First-principles data

Formula; System; Functional; Remark; Result
sapphire (aluminum oxide); Se dopant on an O site, charge 0, atom: O with 4 Al at 1.82 to 2.13 Å, 2.7 Å from the defect; r2SCAN ΔSCF; such values missed their lab check; "ΔBE(O 1s) vs. defect-free bulk -0.46 eV; initial-state component of the oxygen 1s XPS chemical shift, referenced to the defect-free host -0.27 eV; screening contribution to the O 1s binding-energy shift with respect to the pristine crystal -0.19 eV"
reaction Ru(CH2CHCHCH2)(PhEt)* + O* → Ru(CH2CHCCH2)(PhEt)* + OH* on Ru(10-15); PhEt: ethylbenzene; harmonic transition-state theory on RPBE//rev-vdW-DF2; -; "log10 of the forward rate coefficient in s⁻¹ per surface site at 200 °C, for unit coverages of the reactants -10.9; log10 of the forward rate coefficient in s⁻¹ per surface site at 300 °C, for unit coverages of the reactants -6.9; log10 of the forward rate coefficient in s⁻¹ per surface site at 400 °C, for unit coverages of the reactants -4.0; log10 of the reverse rate constant in s⁻¹ at 300 °C, per site at unit coverages -12.0"
cubic perovskite STO; Y dopant on a Sr site; r2SCAN with HSE06 band edges + a hydrogenic model with r2SCAN's band mass; "the host's gap is unsure; this method missed its lab check"; "trap level Et − Ev (+1/0) 3.33 eV; trap depth Ec − Et (+1/0) 0.00 eV"
Zn-Si co-doped wurtzite AlN with 8.33% Zn and 8.33% Si on the cation sites; (0001) film at -3% biaxial strain, one quasi-random Al40Zn4Si4N48 cell, lowest unconstrained path found for polarization reversal in 48 formula units; r2SCAN+rVV10; not checked against measurements; ferroelectric switching energy barrier 97.5 meV per formula unit
gas-phase reaction Zr(nBu)(NMe2)3 → ZrH(NMe2)3 + C4H8; C4H8: 1-butene; PBE0-D3(BJ); -; "magnitude of the imaginary vibrational frequency at the first-order saddle point 272 cm⁻¹; TS C-H bond distance (cleaving bond) 1.840 Å; TS Zr-C bond distance (cleaving bond) 2.591 Å; Zr···H separation in the TS structure for the nascent bond 1.916 Å"
free pair of neutral silicon and tellurium atoms; lowest electronic state found, relative to the separate atoms; scalar-relativistic ωB97M-V; not checked against measurements; "pair interaction energy at an interatomic distance of 0.25 Å 7761.5 eV; pair interaction energy at an interatomic distance of 0.3 Å 5178.8 eV; pair interaction energy at an interatomic distance of 0.35 Å 3586.9 eV; pair interaction energy at an interatomic distance of 0.4 Å 2528.1 eV; pair interaction energy at an interatomic distance of 0.45 Å 1829.6 eV; pair interaction energy at an interatomic distance of 0.5 Å 1360.5 eV"
hydroxylated monoclinic ZrO2(-111) with 4.5 bridging OH nm⁻²; bis(cyclopentadienyl)dihydridomolybdenum adsorbed, 1.33 nm² cell, gas at 10 Pa; transition-state theory on HSE06-D3(BJ)//r2SCAN+rVV10; "not checked against measurements; includes a rearrangement of the surface"; log10(θ) at adsorption-desorption equilibrium for the intact molecule, 250 °C, reactions ignored -2.5
monoclinic Hf0.5Zr0.5O2, space group P21/c, doped with strontium (3.12% of cation sites) and containing 1.56% compensating oxygen vacancies; clamped to the polar phase's (001) plane at -1% biaxial strain, in its own lowest orientation, one quasi-random Zr16Hf15SrO63 cell; LDA; not checked against measurements; calculated bandgap energy (counting any defect levels) 3.74 eV